DFT results

r²SCAN+rVV10 on rescaled PBEsol geometries gives the solute Mn on the (111) surface of Cu [Fm-3m] (unreconstructed, with the A step (close-packed, with a square microfacet), on the vicinal (557) surface with terraces 12.4 Å wide, one Mn per 7.6 Å of step) (remark: not checked against measurements; a single point with large forces left, so relaxing it would change the energy; the binding is too near zero to tell its sign) a step-edge binding energy E_b (most favourable terrace site to most favourable step site, positive for attraction to the step) of 0.02 eV, a step energy change Δβ per unit length (Mn moved from terrace to step) of -3 meV/Å, a log₁₀ of the step/terrace Boltzmann population ratio per site at 25 °C (lowest-energy site of each, dilute limit) of 0.4, a log₁₀ of the step/terrace Boltzmann population ratio per site at 200 °C (lowest-energy site of each, dilute limit) of 0.3 and a log₁₀ of the step/terrace Boltzmann population ratio per site at 400 °C (lowest-energy site of each, dilute limit) of 0.2. RPBE on rescaled PBEsol geometries gives adsorbed atomic O on the (0001) surface of ruthenium [#194] ((01-19) vicinal, no reconstruction, terraces averaging 10.5 Å in width separated by alternating A- and B-type steps, for the close-packed A-step with a square microfacet, coverage of one O per 8.1 Å of step) (remark: not checked against measurements; the binding is too near zero to tell its sign) a step-edge binding energy E_b (most favourable terrace site to most favourable step site, positive for attraction to the step) of 0.03 eV, a step energy change Δβ per unit length (O moved from terrace to step) of -4 meV/Å, a log₁₀ of the step/terrace Boltzmann population ratio per site at 25 °C (lowest-energy site of each, dilute limit) of 0.5, a log₁₀ of the step/terrace Boltzmann population ratio per site at 200 °C (lowest-energy site of each, dilute limit) of 0.3 and a log₁₀ of the step/terrace Boltzmann population ratio per site at 400 °C (lowest-energy site of each, dilute limit) of 0.2. r²SCAN+rVV10 on rescaled PBEsol geometries predicts that adsorbed atomic H on the (111) surface of platinum [#225] (close-packed A step (square microfacet), unreconstructed vicinal (557) surface, terrace width 13.6 Å, one H per 8.3 Å of step length) (remark: not checked against measurements; a single point with large forces left, so relaxing it would change the energy) has a step-edge binding energy E_b (most favourable terrace site to most favourable step site, positive for attraction to the step) of 0.16 eV, a step energy change Δβ per unit length (H moved from terrace to step) of -19 meV/Å, a log₁₀ of the step/terrace Boltzmann population ratio per site at 25 °C (lowest-energy site of each, dilute limit) of 2.6, a log₁₀ of the step/terrace Boltzmann population ratio per site at 200 °C (lowest-energy site of each, dilute limit) of 1.7 and a log₁₀ of the step/terrace Boltzmann population ratio per site at 400 °C (lowest-energy site of each, dilute limit) of 1.2. RPBE on rescaled PBEsol geometries predicts that adsorbed atomic S on the (111) surface of Ni [Fm-3m] (unreconstructed, with the A step (close-packed, with a square microfacet), on the vicinal (557) surface with terraces 12.0 Å wide, one S per 7.3 Å of step) (remark: not checked against measurements) has a step-edge binding energy E_b (most favourable terrace site to most favourable step site, positive for attraction to the step) of 0.36 eV, a step energy change Δβ per unit length (S moved from terrace to step) of -48 meV/Å, a log₁₀ of the step/terrace Boltzmann population ratio per site at 25 °C (lowest-energy site of each, dilute limit) of 6.1, a log₁₀ of the step/terrace Boltzmann population ratio per site at 200 °C (lowest-energy site of each, dilute limit) of 3.8 and a log₁₀ of the step/terrace Boltzmann population ratio per site at 400 °C (lowest-energy site of each, dilute limit) of 2.7. RPBE on rescaled PBEsol geometries predicts that adsorbed atomic S on the (111) surface of Ag [Fm-3m] (unreconstructed, with the B step (close-packed, with a triangular microfacet), on the vicinal (332) surface with terraces 13.2 Å wide, one S per 8.6 Å of step) (remark: not checked against measurements) has a step-edge binding energy E_b (most favourable terrace site to most favourable step site, positive for attraction to the step) of 0.12 eV, a step energy change Δβ per unit length (S moved from terrace to step) of -14 meV/Å, a log₁₀ of the step/terrace Boltzmann population ratio per site at 25 °C (lowest-energy site of each, dilute limit) of 2.1, a log₁₀ of the step/terrace Boltzmann population ratio per site at 200 °C (lowest-energy site of each, dilute limit) of 1.3 and a log₁₀ of the step/terrace Boltzmann population ratio per site at 400 °C (lowest-energy site of each, dilute limit) of 0.9.